Calculated properties

When wurtzite cadmium selenide (P6<sub>3</sub>mc, No. 186) (+1.5% uniaxial strain along [11-20], other dimensions held) is calculated with DFT-LDA, the elastic strain energy is 1.486 meV atom⁻¹ and the uniaxial stress (+ tensile, − compressive) is 1.143 GPa. We ran PET-OMat-S (machine-learned potential) on CrMn2Ni (Fm-3m) (+1.2% biaxial strain in the (001) plane) and found that its elastic strain energy is 1.167 meV atom⁻¹ and its average of the two in-plane principal stresses (tension taken as positive) is 1.434 GPa. We ran DFT (PBEsol) on CsRbCaCl<sub>4</sub> (I4mm, No. 107) (+1.2% biaxial strain in the (001) plane) and found that its elastic strain energy is 1.315 meV atom⁻¹ and its average of the two in-plane principal stresses (tension taken as positive) is 0.508 GPa. When ordered Hf<sub>0.5</sub>Ti<sub>0.5</sub>S<sub>2</sub> (P-3m1, No. 164) (+2.4% biaxial strain in the (0001) plane) is calculated with r2SCAN+rVV10, the elastic strain energy is 12.42 meV atom⁻¹ and the average of the two in-plane principal stresses (tension taken as positive) is 3.966 GPa. When YAgSe<sub>2</sub> (C2/m, No. 12) (+0.5% biaxial strain in the (010) plane) is calculated with DFT-LDA, the elastic strain energy is 0.348 meV atom⁻¹ and the average of the two in-plane principal stresses (tension taken as positive) is 0.443 GPa. We ran DFT (PBEsol) on Ag<sub>4</sub>Au<sub>2</sub>TaNbS<sub>8</sub> (P-4m2, No. 115) (-3% biaxial strain in the (001) plane) and found that its elastic strain energy is 11.47 meV atom⁻¹ and its average of the two in-plane principal stresses (tension taken as positive) is -2.516 GPa. We ran AM05 on AlSiCN (P3m1, No. 156) (-0.8% uniaxial strain along [11-20]) and found that its elastic strain energy is 0.871 meV atom⁻¹ and its uniaxial stress (+ tensile, − compressive) is -3.231 GPa. We ran DFT-LDA on hexagonal diamond silicon (P6<sub>3</sub>/mmc, No. 194) (-0.5% uniaxial strain along [0001]) and found that its elastic strain energy is 0.316 meV atom⁻¹ and its uniaxial stress (+ tensile, − compressive) is -1.038 GPa. We ran DFT (PBEsol) on MgCd<sub>2</sub>Zn<sub>2</sub>O<sub>5</sub> (R3m, No. 160) (+1% biaxial strain in the (10-10) plane) and found that its elastic strain energy is 1.315 meV atom⁻¹ and its average of the two in-plane principal stresses (tension taken as positive) is 1.573 GPa. When In<sub>2</sub>GaAlSb<sub>3</sub>As (P1, No. 1) (+1% biaxial strain in the (001) plane) is calculated with DFT-LDA, the elastic strain energy is 1.426 meV atom⁻¹ and the average of the two in-plane principal stresses (tension taken as positive) is 0.768 GPa. We ran rigid-ion Morse (force field) on MgZnO2 (Cmmm) (-0.75% biaxial strain in the (001) plane) and found that its elastic strain energy is 0.407 meV atom⁻¹ and its average of the two in-plane principal stresses (tension taken as positive) is -0.670 GPa. When ZnAlAsS (R3m) (-3.6% biaxial strain in the (0001) plane, other dimensions held) is calculated with MACE-MPA-0 (machine-learned potential), the elastic strain energy is 32.48 meV atom⁻¹ and the average of the two in-plane principal stresses (tension taken as positive) is -7.128 GPa. When ordered Mg<sub>0.5</sub>Cd<sub>0.5</sub>O (R-3m, No. 166) (+1% biaxial strain in the (0001) plane) is calculated with PET-OMat-S (machine-learned potential), the elastic strain energy is 1.829 meV atom⁻¹ and the average of the two in-plane principal stresses (tension taken as positive) is 2.473 GPa. We ran DFT (PBEsol) on Pb<sub>2</sub>SnS<sub>2</sub>Te (P-3m1, No. 164) (+2.4% uniaxial strain along [0001]) and found that its elastic strain energy is 2.253 meV atom⁻¹ and its uniaxial stress (+ tensile, − compressive) is 1.164 GPa. We ran DFT (PBEsol) on KNaNb2O6 (Pm) (-2.25% biaxial strain in the (001) plane) and found that its elastic strain energy is 9.112 meV atom⁻¹ and its average of the two in-plane principal stresses (tension taken as positive) is -5.236 GPa. We ran MACE-MPA-0+D3(BJ) (machine-learned potential) on Ta<sub>3</sub>NbCo<sub>4</sub>Ge<sub>4</sub> (P-43m, No. 215) (+1% uniaxial strain along [110], other dimensions held) and found that its elastic strain energy is 1.500 meV atom⁻¹ and its uniaxial stress (+ tensile, − compressive) is 3.122 GPa. We ran DFT-LDA on K2SrSnTe4 (I-42m) (+1.5% uniaxial strain along [100], other dimensions held) and found that its elastic strain energy is 0.812 meV atom⁻¹ and its uniaxial stress (+ tensile, − compressive) is 0.530 GPa. When ordered ZnSe<sub>0.8</sub>Te<sub>0.2</sub> (I-4m2, No. 119) (+1% biaxial strain in the (100) plane) is calculated with PET-OMAD-S+D3(BJ) (machine-learned potential), the elastic strain energy is 1.631 meV atom⁻¹ and the average of the two in-plane principal stresses (tension taken as positive) is 1.149 GPa. When zinc germanium nitride (R-3m, No. 166) (+1% biaxial strain in the (10-10) plane) is calculated with DFT (PBEsol), the elastic strain energy is 2.161 meV atom⁻¹ and the average of the two in-plane principal stresses (tension taken as positive) is 4.235 GPa. When zinc-blende ZnS (+1% uniaxial strain along [001]) is calculated with PBEsol+U+D3(BJ)-ATM, the elastic strain energy is 0.342 meV atom⁻¹ and the uniaxial stress (+ tensile, − compressive) is 0.582 GPa. When rock-salt tin(II) telluride (-2.25% uniaxial strain along [001], other dimensions held) is calculated with vdW-DF3-opt1, the elastic strain energy is 7.761 meV atom⁻¹ and the uniaxial stress (+ tensile, − compressive) is -3.471 GPa. When Lu<sub>2</sub>O<sub>2</sub>Te (P-3m1, No. 164) (+0.5% biaxial strain in the (10-10) plane) is calculated with DFT (PBEsol), the elastic strain energy is 0.577 meV atom⁻¹ and the average of the two in-plane principal stresses (tension taken as positive) is 1.055 GPa. We ran r2SCAN+D3(BJ) on BaB<sub>2</sub>GeO<sub>6</sub> (R-3, No. 148) (+1.5% uniaxial strain along [0001], other dimensions held) and found that its elastic strain energy is 0.976 meV atom⁻¹ and its uniaxial stress (+ tensile, − compressive) is 1.774 GPa. When CsRbSn2O3 (R-3m) (-1.6% biaxial strain in the (10-10) plane) is calculated with r2SCAN+D3(BJ), the elastic strain energy is 2.503 meV atom⁻¹ and the average of the two in-plane principal stresses (tension taken as positive) is -1.057 GPa.